Crystal & Space group & Method & net spin moment [μ_B/atom] \\
\hline
Cu2 Ge1 Mn1 S4 & I$\bar{4}$2m & DFT (PBEsol) & 0.61 \\